DFT results

We ran DFT-PBEsol on ordered In0.2Ga0.8P0.6As0.4 in R3m, #160 (+1% biaxial strain in the (10-10) plane) and found that its electron effective mass m* is 0.05 m_0.